| formula | symmetry | system | functional | remark | result |
|---|---|---|---|---|---|
| RuRh$_5$Al$_6$ | Immm | substitutional Sn impurity at the Al site (SnAl) (next to 6 Rh and 2 Ru), 1 in 12 | hybrid DFT (HSE06) | doubtful | electronic density of states near the Fermi level (within about 0.4 eV) 0.166 states/eV per atom |
| HfTiS$_4$ | C2/m | 2D sheet, 2 layers | HSE06+D3 | - | computed bandgap energy 1.21 eV |
| La2FeCoCGe2 | Cm | (010) surface, 4.0 Å film | DFT (r2SCAN) | doubtful | net spin moment 0.14 Bohr magnetons per atom |
| CaCu$_2$SiS$_4$ | I-42m | substitutional Pd impurity at the Cu site (PdCu), 1 in 8 | hybrid DFT (HSE06) | doubtful | computed widest band gap in the vicinity of the Fermi level 1.386 eV |
| Ti$_2$Co$_2$Ni$_2$GaAl | P-4m2 | neutral Co vacancy defect (VCo), 32-atom cell, from the pure elements | DFT (r2SCAN) | - | formation enthalpy 0.90 eV |
| La2AlGe2 | P4/mbm | neutral H interstitial, 30-atom cell, from the pure elements | DFT-LDA | doubtful: it includes the strain energy of another functional's geometry | formation enthalpy -0.42 eV |
| Mg$_4$Pd$_5$Bi | P4/mmm | - | TM | - | computed bandgap energy 0.00 eV |
| C40 chromium disilicide | - | substitutional Zn impurity at the Si site (ZnSi), 1 in 18 | r2SCAN+rVV10 | doubtful: it includes the strain energy of another functional's geometry | substitutional energy 0.97 eV |
| Cs$_2$BaI$_4$(010) | C2/m | 12.7 Å film | HISS | - | E$_{vac}$ − E$_{VBM}$ 6.33 eV |
| Ba$_2$HgO$_2$Br$_2$(010) | C2/m | 6.4 Å film | HISS+SOC | - | computed bandgap energy 4.49 eV |
| YbNi2B2C | I4/mmm | (100) surface, 6.9 Å film | MS0 | - | electronic density of states near the Fermi level (within about 0.2 eV) 0.300 states/eV per atom |
| CeTeCl | P4/nmm | (001) surface, 8.1 Å film | DFT-LDA | - | computed bandgap energy 0.00 eV |
| Bi$_2$Sb$_2$STe$_5$ | - | neutral Bi vacancy defect (VBi) (next to 2 S and 4 Te) in a sheet, 20-atom cell | DFT (PBEsol) | doubtful: the cell, or its vacuum, may be too small for this result | net spin magnetic moment per cell 0.314 μB; highest spin moment of any atom 0.028 μB |
| Ta$_7$NbN$_6$ | C2/m | - | DFT (PBEsol) | - | density 14.77 g cm⁻³; average distance from each atom to its closest neighbor 2.152 Å; conventional-cell β 90.11 degrees; Nb–neighbour distance averaged over the 4 closest atoms 2.169 Å; Ta–neighbour distance averaged over the 4 closest atoms 2.169 Å |
| Nb$_2$MoRu | Fm-3m | substitutional Fe impurity at the Mo site (FeMo), 1 in 8 | DFT (r2SCAN) | - | a 6.361 Å; doped-site bond distance d$_{avg}$, averaged over the 8 nearest neighbours 2.740 Å; relative change in mean atomic volume -0.639 % |
| Mg$_2$PtPd$_3$(100) | Cmmm | 8.0 Å film | optB88-vdW | - | electron work function 4.54 eV |
| Pt3Ni4 | R-3m | - | DFT (r2SCAN) | - | a 2.660 Å; c-axis lattice parameter 44.72 Å; density 14.91 g cm⁻³; average distance from each atom to its closest neighbor 2.528 Å; minimum nearest-neighbour distance 2.458 Å |
| Mg$_2$CdO$_3$ | Cc | - | HISS | - | computed bandgap energy 4.06 eV |
| NbIr$_2$Cu | I4/mmm | - | hybrid DFT (HSE06) | - | bulk modulus 278 GPa |
| Mg$_4$Sn$_3$(100) | Immm | 6.5 Å film | HSEsol | - | electronic density of states near the Fermi level (within about 0.2 eV) 0.387 states/eV per atom |
| RuPd$_5$GeSi$_2$(110) | Amm2 | 5.2 Å film | hybrid DFT (HSE06) | - | electron work function 4.54 eV |
| LaIrAl | P-62m | - | DFT (r2SCAN) | - | a 7.111 Å; c-axis lattice parameter 4.299 Å; density 9.476 g cm⁻³; average distance from each atom to its closest neighbor 2.815 Å; minimum nearest-neighbour distance 2.686 Å |
| Rh$_3$Cu(11-20) | P-6m2 | 8.0 Å film | DFT-LDA | doubtful: it includes the strain energy of another functional's geometry | surface energy per unit area 2.68 J/m^2 |
| Zr$_2$PdSb$_3$ | P-4m2 | substitutional Ti impurity at the Zr site (TiZr), 25% Ti | hybrid DFT (HSE06) | - | electronic density of states near the Fermi level (within about 0.4 eV) 0.416 states/eV per atom |